1. L21 Ni2FeGa(111), half a plane of Ga termination above Ni: r²SCAN work function Φ 4.78 eV
2. magnetoplumbite-type CaAl12O19(10-12), half a plane of Al termination above AlO: r²SCAN work function Φ 5.08 eV
3. TmPdGa2(010) (Cmcm), Tm termination above 2 Ga: r²SCAN work function Φ 3.55 eV
4. GdNi3(01-12) (R-3m), 3 Ni termination above Gd: r²SCAN work function Φ 3.64 eV
5. NdCuSi(10-12) (P63/mmc), CuSi termination above 2 Nd: r²SCAN work function Φ 3.55 eV
6. Y2Rh3Ge(0001) (R-3m), Y termination above 3 Rh: r²SCAN work function Φ 2.39 eV
7. Sr11In3Al4(110) (Fm-3m), 2 In termination above 2 Sr and 5 Sr: r²SCAN work function Φ 2.76 eV
8. ZnNi4O8(0001) (R-3m), 4 O termination above 4 Ni: r²SCAN work function Φ 7.35 eV